With r2SCAN meta-GGA, we obtain for the As$_{Se}$ defect in SrLaAgSeTe$_2$ (Cmcm) (site fraction 1/6) (remark: doubtful) a cell spin magnetic moment of 0.450 μ_B and a maximum spin magnetic moment on a single atom of 0.111 μ_B.
Calculations on the Ru$_{Pb}$ defect in pyrite-type PbO$_2$ (site fraction 1/8) with AM05 (remark: doubtful: the moment doesn't fit the electron count, so bands are partly filled on this k-mesh) yield a cell spin magnetic moment of 2.47 μ_B and a maximum spin magnetic moment on a single atom of 1.519 μ_B.
With r2SCAN meta-GGA, we obtain for the Fe$_{Ge}$ defect in Ti$_2$GeO$_6$ (C2/c) (site fraction 1/4) a cell spin magnetic moment of 3.997 μ_B and a maximum spin magnetic moment on a single atom of 3.149 μ_B.
With r2SCAN meta-GGA, we obtain for the Co$_{Mn}$ defect (site 2 of 2) in α-MnMoO$_4$ (C2/m) (site fraction 1/4) (remark: not the ground state) a cell spin magnetic moment of 18 μ_B and a maximum spin magnetic moment on a single atom of 4.250 μ_B.
With r2SCAN meta-GGA, we obtain for Cl substituting for O (site 2 of 2) in a sheet of CoSb2O3Br2 (1 in 12) (remark: not the ground state) a cell spin magnetic moment of 11 μ_B and a maximum spin magnetic moment on a single atom of 2.526 μ_B.
Calculations on the Bi$_{Te}$ defect (site 2 of 2) in Ba$_4$SeTe$_3$ (Pmmm) (site fraction 1/12) with r2SCAN meta-GGA yield a cell spin magnetic moment of 1 μ_B.
Calculations on the Cl$_{O}$ defect (site 2 of 4) in VP$_2$O$_7$ (P1) (site fraction 1/28) with TASK yield a cell spin magnetic moment of 5 μ_B and a maximum spin magnetic moment on a single atom of 1.941 μ_B.
With DFT-LDA, we obtain for Se substituting for Ga in zinc-blende GaP (F-43m) (12.5% Se) (remark: doubtful) a cell spin magnetic moment of 0.363 μ_B and a maximum spin magnetic moment on a single atom of 0.050 μ_B.
Calculations on the Fe$_{Al}$ defect in zinc blende AlAs (F$\bar{4}$3m) (site fraction 1/27) with GGA-PBEsol yield a cell spin magnetic moment of 4.998 μ_B and a maximum spin magnetic moment on a single atom of 3.268 μ_B.
Calculations on the Lu$_{Sr}$ defect in Sr$_2$CaMoO$_6$ (P2$_1$/c) (site fraction 1/8) with SOGGA11 (remark: doubtful) yield a cell spin magnetic moment of 0.212 μ_B and a maximum spin magnetic moment on a single atom of 0.071 μ_B.
With r2SCAN meta-GGA, we obtain for the Bi$_{Re}$ defect in Nb$_2$WReSe$_8$ (Pmm2) (site fraction 1/4) (remark: doubtful) a cell spin magnetic moment of 5.904 μ_B.
With r²SCAN50, we obtain for Fe substituting for Hg in HgTe (F-43m) (1 in 16) a cell spin magnetic moment of 6 μ_B and a maximum spin magnetic moment on a single atom of 4.032 μ_B.
With GGA-PBEsol, we obtain for the V$_{Hf}^{0}$ defect in HfTaFe$_4$ (F$\bar{4}$3m) (supercell of 24 atoms) (remark: doubtful) a cell spin magnetic moment of 22.3 μ_B.
Calculations on the Vac$_{O}^{0}$ defect (site 5 of 6) in Sc$_2$ZnVO$_6$ (P1) (supercell of 30 atoms) with r2SCAN meta-GGA yield a cell spin magnetic moment of 5 μ_B and a maximum spin magnetic moment on a single atom of 1.506 μ_B.
Calculations on the Ti$_{Mn}$ defect in Sr$_2$Mn$_2$O$_5$ (Pbam) (site fraction 1/8) with r²SCAN+rVV10 (remark: not the ground state) yield a cell spin magnetic moment of 29 μ_B and a maximum spin magnetic moment on a single atom of 3.640 μ_B.
With GGA-PBEsol, we obtain for the V$_{Sr}^{0}$ defect (site 1 of 2) in Sr$_2$LaInTe$_4$ (P2/m) (supercell of 32 atoms) (remark: doubtful) a cell spin magnetic moment of 0.341 μ_B and a maximum spin magnetic moment on a single atom of 0.041 μ_B.
With r²SCAN+D3(BJ), we obtain for the Si$_{P}$ defect (site 2 of 2) in GaAl$_6$P$_4$As$_3$ (Imm2) (site fraction 1/8) (remark: doubtful) a cell spin magnetic moment of 0.243 μ_B and a maximum spin magnetic moment on a single atom of 0.050 μ_B.
Calculations on Cr at the Mn position (Cr_{Mn}) in a sheet of MnCaCl₄ (1/6 substitution) with r²SCAN+rVV10 yield a cell spin magnetic moment of 29 μ_B and a maximum spin magnetic moment on a single atom of 4.590 μ_B.
With DFT-LDA, we obtain for the Sn$_{I}$ defect (site 3 of 4) in BaPdI$_4$O$_{12}$ (P1) (x_Sn = 12.5%) a cell spin magnetic moment of 1 μ_B and a maximum spin magnetic moment on a single atom of 0.360 μ_B.
With r2SCAN meta-GGA, we obtain for P substituting for Ni in NiWO4 (P2/c) (1 in 4) (remark: not the ground state) a cell spin magnetic moment of 5 μ_B and a maximum spin magnetic moment on a single atom of 1.674 μ_B.
Calculations on the Se$_{Br}$ defect (next to 2 Ca and 1 Mn) in a sheet of Ca$_2$MnBr$_6$ (site fraction 1/18) with r2SCAN meta-GGA yield a cell spin magnetic moment of 14 μ_B and a maximum spin magnetic moment on a single atom of 4.620 μ_B.
With r²SCAN+rVV10, we obtain for the Ge$_{P}$ defect in PbBiPO$_5$ (P$\bar{1}$) (site fraction 1/6) a cell spin magnetic moment of 1 μ_B and a maximum spin magnetic moment on a single atom of 0.179 μ_B.
With HSE06 hybrid DFT, we obtain for the Ti$_{Te}^{0}$ defect (next to 3 Mn) in TiMnTe$_4$ (P$\bar{3}$m1) (supercell of 24 atoms) (remark: doubtful) a cell spin magnetic moment of 12.45 μ_B and a maximum spin magnetic moment on a single atom of 3.937 μ_B.
With r2SCAN meta-GGA, we obtain for the K$_{i}^{0}$ defect in KNiIrCl$_6$ (P312) (supercell of 27 atoms) a cell spin magnetic moment of 5 μ_B and a maximum spin magnetic moment on a single atom of 1.441 μ_B.